Compound; Symmetry; Case; Functional; Result
Zn4NiZr5; P4/mmm; under biaxial strain of -0.8% in the (001) plane; PBEsol; calculated band gap 0.00 eV
Cu2Zn3O5; Immm; -; r²SCAN; "density 6.660 g/cm³; mean distance to the nearest neighbour 1.943 Å; lattice constant a 2.875 Å; lattice constant b 3.735 Å; lattice constant c 18.72 Å; mean distance from the Zn site to its first shell of neighbours 2.306 Å"